Simulation summary

Within r2SCAN+rVV10, (ethylcyclopentadienyl)(pyrrolyl)ruthenium adsorbed on a full inhibitor layer of (dimethylamino)trimethylsilane (bound by SiMe3(NMe2) + H* → SiC3H9* + C2H7N; 0.7 per nm²) on methylated a-SiO2 representing SiOCH, with surface densities of 2.8 nm⁻² for Si-CH3 and 1.4 nm⁻² for OH (1.45 nm² surface unit cell) (remark: not checked against measurements; one patch of a glass that a learned potential made; the slab may have a lower form) is found to have a molecular adsorption energy (negative if bound) of -0.68 eV.

Tetrakis(dimethylamido)hafnium adsorbed on a full inhibitor layer of butyl(dimethylamino)dimethylsilane (bound by SiMe2(nBu)(NMe2) → SiC8H20N* + ½ H2; 2.0 per nm²) on bare W(110) (1.48 nm² cell) was studied in r2SCAN+rVV10 (remark: not checked against measurements), where its molecular adsorption energy (negative if bound) equals -0.92 eV.